Calculated properties

r²SCAN run on In3AlAs2Sb2 (P1), neutral Sb-on-In antisite (site 2 of 3), 32-atom cell, from the pure elements (remark: doubtful) finished: defect formation energy = 1.83 eV
GGA-PBEsol run on Y3Ru2In (P4/mmm), (101) surface, 9.8 Å film finished: calculated band gap = 0.00 eV